Computed values

We ran PET-OMat-S (machine-learned potential) on GaSb6P2As5 (R3m) and found that its V/N is 28.9 Å³/atom.